Sn9TiO20 (space group #12) | DFT-r2SCAN | average volume per atom 11.9 Å^3/atom
Nb4InO5F (space group #123) | DFT-r2SCAN | formation energy from the elements -2.29 eV/atom
V3FeO8 (space group #1) | HSE06, on the structure from r²SCAN+U, of the electrons alone, at long wavelengths | refractive index n 2.645 | birefringence magnitude 0.274
4H-AlN (space group #186) | Boltzmann equation in r²SCAN+rVV10 | r2SCAN BTE coherent share of κ_lat at 300 K 0.08 % | highest-to-lowest directional ratio of lattice thermal conductivity κl at 300 K obtained by solving the BTE with r2SCAN force constants 1.27 | lowest directional κL at 300 K (r2SCAN, phonon BTE) 208.78 W/m·K | ⟨Γ/ω⟩ (phonon BTE, r2SCAN, 300 K) 0.18 % | Tr(κL)/3 at 300 K from DFT (r2SCAN) and the Boltzmann transport equation 246.73 W/m·K | direction-averaged lattice thermal conductivity κL for 20 nm grains at 300 K from dispersion-corrected r2SCAN 31.8 W/m·K [experimental value: AlN (2H, P63mc): thermal conductivity = 2.85 W/(cm K), or 285 W/(m K)]
BeTaB (space group #119), (116) facet | DFT-r2SCAN | work function φ 4.69 eV
Sn5Sb2 (space group R-3m) | r²SCAN, from the Fermi surface | ⟨ωp⟩ (r2SCAN) 8.76 eV
Cs2MnO2 (space group Ibam) | r²SCAN+U | density 5.00 g cm⁻³ | energy above the lowest-energy combination of other phases 21 meV per atom
CsHgSbTe3 (space group Pmn21) | DFT-r2SCAN | average volume per atom 43.1 Å^3/atom